Computed values

## ordered Cd0.25Zn0.75Te in #215
r²SCAN+rVV10 results
αV/3 at 300 K: 7.8 ppm/°C
average linear CTE (300–1000 K): 8.1 ppm/°C
coefficient of thermal expansion at 300 K in the full quasiharmonic approximation: 8.1 ppm/°C
thermodynamic Gruneisen parameter (300 K): 0.85
rate of pressure rise with temperature at constant volume at 300 K: 1.1 MPa/K
zero-point volume expansion: 0.33 % of volume

## TeO2 in C2/c, electrons
r²SCAN+SOC results
Seebeck coefficient at 300 K and a carrier concentration of 1e+18 cm⁻³: -490 μV/K
Seebeck coefficient at 300 K and a carrier concentration of 1e+19 cm⁻³: -295 μV/K
Seebeck coefficient at 300 K and a carrier concentration of 1e+20 cm⁻³: -124 μV/K
Seebeck coefficient at 300 K and a carrier concentration of 1e+21 cm⁻³: -49 μV/K

## SbSeI in #62, positive charge carriers (holes)
r²SCAN+SOC results
remark: The undoped crystal's own electrons and holes change the coefficient by 10 μV/K or more up to 10¹⁸ per cm³ at 900 K, and the second set's often at heavier doping and lower temperature too. Those values hang on the gap, and on giving electrons and holes the same relaxation time. r2SCAN usually makes a gap too narrow. HSE06 gives these bands a gap of 1.81 eV
(S²σ/τ)_max at T = 300 K: 21 ×10¹⁰ W/(m K² s)
(S²σ/τ)_max at T = 600 K: 33 ×10¹⁰ W/(m K² s)
(S²σ/τ)_max at T = 900 K: 42 ×10¹⁰ W/(m K² s)

## Sm2O2Te in I4/mmm
r2SCAN meta-GGA results
highest LO frequency of the IR-active modes: 546 1/cm